With HSE06 (partly with r2SCAN force constants) + T-matrix and Boltzmann transport, we obtain for a Cu interstitial defect (Cu<sub>i</sub>) in zinc blende InP [No. 216] (charge +1, no free-carrier scattering, 1e20 defects/cm³) (remark: the same calculation in r2SCAN missed its lab check on dopants that give free carriers; the defect's scattering is probably a little low; rough, as it relaxed to another structure than r2SCAN's; that move may be an artifact of one k-point) an average rate of phonon scattering by defects at 0.5 THz from bond-stiffness changes alone of 0.0062 ns⁻¹, an average rate of phonon scattering by defects at 1 THz from bond-stiffness changes alone of 0.25 ns⁻¹, an average rate of phonon scattering by defects at 1.5 THz from bond-stiffness changes alone of 5.5 ns⁻¹, an average rate of phonon scattering by defects at 2 THz from bond-stiffness changes alone of 24 ns⁻¹ and an average rate of phonon scattering by defects at 3 THz from bond-stiffness changes alone of 20 ns⁻¹.
Calculations on a single gas-phase pair of neutral He and Pd atoms (lowest electronic state found, classical scattering by the repulsive part of the potential, by centre-of-mass energy) with scalar-relativistic LDA (remark: not checked against measurements) yield a σ<sub>m</sub> at 100 eV of 1.49 Å², a σ<sub>m</sub> at 300 eV of 0.787 Å², a σ<sub>m</sub> at 1000 eV of 0.335 Å² and a σ<sub>m</sub> at 3000 eV of 0.121 Å².
Calculations on the (21-30)-plane 180° domain wall of wz-MgSe (an IDB* with a kink every 2½ cells, whose step moves those kinks, at +3% biaxial strain across the polar axis) with r2SCAN (remark: not checked against measurements) yield an areal energy density of the domain wall of 63.6 mJ/m², a ΔE‡ for a one-step displacement of the whole domain wall, per wall area of 45.0 mJ/m² and a change in polarization across the domain wall of 89.7 μC cm⁻².
Calculations on a free-standing (101) film of 5 cation layers cut from tetragonal (P42/nmc) ZrO2 (indexed on a 3.6 × 3.6 × 5.2 Å cell, 2×1 cell, bare) with r2SCAN+rVV10 (remark: not checked against measurements; the k-mesh can miss a band edge) yield an electron affinity from the bulk CBM, averaged over both surfaces of 2.99 eV.
With rev-vdW-DF2, we obtain for a single W atom adsorbed on a suspended 2H-MoSe<sub>2</sub> monolayer (remark: the same atoms are lower as another defect; such values missed their lab check) a (2+/1+) double donor level above the valence band of -0.44 eV, a (2+/1+) double donor level below the conduction band of 1.93 eV, a vacuum-referenced (+2/+1) charge transition level of -5.97 eV, a (1+/0) donor level above the valence band of 0.32 eV, a (1+/0) donor level below the conduction band of 1.17 eV and a vacuum-referenced (+1/0) charge transition level of -5.21 eV.
Calculations on the N-N pair (N<sub>i</sub>–N<sub>i</sub>) in m-HfO<sub>2</sub> (in its lowest form at each charge) with DD-r2SCAN (remark: not checked against measurements) yield a lowest principal elastic dipole moment at charge 0 (positive sign: defect expands the lattice) of 10.7 eV, a median of the three elastic dipole tensor eigenvalues for the defect with charge 0 (positive when the crystal tends to expand) of 15.5 eV and a maximum eigenvalue of the elastic dipole tensor P<sub>ij</sub> for q = 0 (positive = expansive) of 20.0 eV.
Calculations on *HCOOH + *F → *HCOO + *HF on Ir(211) with harmonic transition-state theory on r2SCAN+rVV10//rev-vdW-DF2 (remark: the same calculation in rev-vdW-DF2 missed its lab check on barriers; a lower minimum lies just before the saddle; the saddle is mainly another motion than the bond's breaking) yield a log10 of the forward rate constant in site⁻¹ s⁻¹ at 200 °C and unit coverages of 12.4, a log10 of the forward rate constant in site⁻¹ s⁻¹ at 300 °C and unit coverages of 12.4 and a log10 of the forward rate constant in site⁻¹ s⁻¹ at 400 °C and unit coverages of 12.3.
With PBEsol on r2SCAN+rVV10 geometries, we obtain for rutile-structured TiO<sub>2</sub> with 2 boron substituted for titanium and 1 missing oxygen atom per 16 formula units (lowest arrangement found, stress-free, space group P1, the ideal rutile cell's axes a ≤ b) (remark: not checked against measurements) an average oxygen Born charge along a of -2.78 e, a mean Born charge of oxygen in the b direction of -2.83 e and a mean Born effective charge Z*<sub>cc</sub> of O of -3.24 e.
With PBEsol on rescaled r2SCAN geometries, we obtain for an additional O atom in a-W<sub>2</sub>N (in one cell, at the highest saddle of the easiest endless path, with nearby atoms W 1.96, W 2.03, W 2.05 Å away, without zero-point energy) (remark: not checked against measurements; a cell of the glass isn't fully settled; one hop may have a higher saddle; for H in metallic glasses such barriers are mostly above the measured ones; a learned potential made the glass) an activation energy for permeation per atom relative to triplet O<sub>2</sub> gas of -0.99 eV and a diffusion activation energy E<sub>D</sub> of 2.03 eV.
With r2SCAN, we obtain for an O atom (bonded to 1 In and 3 Zn at 1.91 to 2.25 Å) in amorphous ternary oxide containing indium and zinc in a mole ratio of 1 to 5 (defect-free, quenched sample 1) (remark: such values missed their lab check; a learned potential made the glass) an electric quadrupole coupling constant C_Q of the O-17 nucleus of 2.61 MHz and a quadrupole asymmetry parameter η of 0.61.
With LAK on r2SCAN geometries, we obtain for an In atom (bonded to 6 O; 3.75 Å from the defect) at an O vacancy (charge 0; the missing O was bonded to 2 In and 1 Ga; nearest metals In at 1.7 Å, In at 1.8 Å, Ga at 2.4 Å, Ga at 3.5 Å and In at 3.7 Å) in melt-quenched amorphous InGaZnO<sub>4</sub> (quench rate 270 K/ps) (remark: such values missed their lab check, which had only other elements; a learned potential made the glass; includes a lasting rearrangement of the glass) a ¹¹⁵In nuclear quadrupole coupling constant (C_Q) of 202 MHz.
Calculations on B on N's site in wurtzite GaN [P63mc] (charge +4, B relaxed off the site, like an interstitial beside a vacancy) with HSE06 (partly with r2SCAN force constants) + T-matrix (remark: not checked against measurements; the defect's scattering is probably a little low; a weak resonance can come from the cell's size; from a small supercell, whose images affect the defect strongly; the force constants are rough) yield a phonon-scattering resonance frequency f<sub>res</sub> of 2.3 THz.
Calculations on *CH<sub>3</sub>C(O)O + *O → *CH<sub>2</sub>C(O)O + *OH on Rh(111) with harmonic transition-state theory on RPBE//rev-vdW-DF2 yield a log10 of the forward rate constant in site⁻¹ s⁻¹ at 200 °C and unit coverages of -8.7, a log10 of the forward rate constant in site⁻¹ s⁻¹ at 300 °C and unit coverages of -5.1, a log10 of the forward rate constant in site⁻¹ s⁻¹ at 400 °C and unit coverages of -2.5 and a common logarithm of the rate constant of the back reaction in s⁻¹ per site, at 300 °C and unit coverages of 5.0.
With PBEsol on HSE06 geometries, we obtain for interstitial Au in diamond cubic Si [Fd-3m] (charge 0, spin 1/2, about Td symmetry, nucleus: Au with 10 Si at 2.49 to 2.79 Å, part of the defect and with the most spin) (remark: this charge is never the stable one; probably depends on the cell's size) a Voronoi spin population of the atom of 0.102 electrons.
Calculations on Si–N bond scission by N(CH<sub>3</sub>)<sub>4</sub>⁺/OH⁻ in water for the Si(NH<sub>2</sub>)<sub>2</sub>F-NHSiH<sub>3</sub> cluster model of silicon nitride (3 further explicit waters, etchant at 1 mol/L, its parts already together, associative path) with ωB97M-V/SMD//B3LYP-D4 (remark: this method missed its lab check) yield an E<sub>el</sub>(product complex) − E<sub>el</sub>(separated reactants) of -101.2 kJ/mol.
With ωB97X-D3(BJ), we obtain for the transition state of the gas-phase oxidative addition Pt(CH3)2(cod) + Si2H6 → Pt(SiH3)2(CH3)2(cod) (singlet path; cod: 1,5-cyclooctadiene) a silicon–silicon separation in the breaking bond of 2.37 Å, a MBO of the breaking Si–Si bond of 0.88, a Pt-Si distance (shorter forming bond) of 2.86 Å, a Pt-Si Mayer bond order (shorter forming bond) of 0.19, a Pt-Si distance (longer forming bond) of 2.87 Å and a Pt-Si Mayer bond order (longer forming bond) of 0.20.
With ωB97M-V/SMD//B3LYP-D4 with 12 explicit outer waters, we obtain for the aqueous equilibrium [Ag(H2O)4]⁺ + CN⁻ ⇌ [Ag(CN)(H2O)] + 3 H2O (ligand, in any protonation state: cyanide) (remark: this method missed its lab check; the method's mean absolute error on like measurements is 1.8 log units) a log K for binding at 25 °C of 10.3 and a standard Gibbs free energy of reaction at 25 °C of -59.0 kJ/mol.
With vdW-DF2, we obtain for clean NiAl(110) with adsorbed SiH<sub>3</sub> (coverage 1.08 per nm², intact) a shortest Si_ads–Ni_surf bond distance of 2.34 Å.
Calculations on a single gas-phase pair of neutral Si and Zr atoms (lowest electronic state found, relative to the separate atoms) with scalar-relativistic PBE0 (remark: not checked against measurements) yield a V(r = 0.5 Å) of 1109.5 eV, a V(r = 0.6 Å) of 621.8 eV, a V(r = 0.7 Å) of 380.0 eV, a V(r = 0.8 Å) of 248.3 eV, a V(r = 0.9 Å) of 166.5 eV and a V(r = 1 Å) of 109.4 eV.
With r2SCAN, we obtain for an O atom (bonded to 2 In and 1 Ga; 2.82 Å from the defect) at interstitial H (charge -1; as a hydroxyl; nearest metals In at 2.4 Å, In at 2.4 Å, In at 2.5 Å, In at 2.9 Å and Ga at 3.0 Å) in In-Ga-Zn oxide (amorphous, 4:1:1 metal atomic ratio) (remark: not checked against measurements; a learned potential made the glass; metals trap two of the electrons, and in HSE06 such forms are almost never as stable as charge +1; includes a lasting rearrangement of the glass; without the cell's charged background, about 0.2 eV higher per unit of positive charge; with the core hole its sign may differ) an initial-state oxygen 1s core-electron binding energy minus its mean value in the film without defects of 0.07 eV and an O 1s binding energy shift in the initial-state approximation, relative to the same atom without the defect of -0.29 eV.
With RPBE//rev-vdW-DF2, we obtain for Ti(CH3CH(CH3)O)3 adsorbed on N/Ti-terminated TiN(100) (remark: the same calculation in rev-vdW-DF2 missed its lab check) a formation energy relative to Ti(s), CH<sub>4</sub>(g), H<sub>2</sub>O(g) and H<sub>2</sub>(g) of 4.65 eV.
Calculations on the C-vacancy pair (C<sub>Si</sub>–V<sub>N</sub>) in β-N<sub>4</sub>Si<sub>3</sub> [No. 176] (charge -2, C1 symmetry) with r2SCAN (remark: further local modes may be missing) yield an average distance between the defect C atom and 2 neighboring N atoms of 1.469 Å and a total magnetic moment (spin contribution) of 1 μ_B.
With r2SCAN+rVV10, we obtain for (benzene)(1,3-cyclohexadiene)ruthenium adsorbed on Mo(110), with half a layer of O in threefold hollows (2×1) (coverage 0.89 per nm², intact) (remark: partly dissociated, with a bond stretched by over 18%; at best metastable, as a reacted form is lower in r2SCAN+rVV10) a shortest Ru_ads–Mo_surf bond distance of 2.72 Å, a shortest C_ads–Mo_surf bond distance of 2.31 Å, a shortest Ru_ads–O_surf bond distance of 2.19 Å, a largest change in Ru-C bond length on adsorption of 1.806 Å, a maximum change in C–C bond length upon adsorption of -0.061 Å and a largest change in C-H bond length on adsorption of 0.016 Å.
With PBEsol on HSE06 geometries, we obtain for the Si-O pair (Si<sub>Ga</sub>–O<sub>i</sub>) in monoclinic Ga<sub>2</sub>O<sub>3</sub> (charge 0, spin 1/2, on the Ga site with 4 O at a mean 1.84 Å, about C1 symmetry, nucleus: O with 3 Ga at 1.81 to 1.94 Å, 4.43 Å from the atom with the most spin) (remark: this charge is never the stable one) an a<sub>iso</sub>(¹⁷O) of -14.4 MHz, an anisotropic ¹⁷O hyperfine coupling constant b (A∥ = a + 2b) of -4.43 MHz, a ¹⁷O NQCC of 6.30 MHz and a Voronoi spin population of the atom of 0.027 electrons.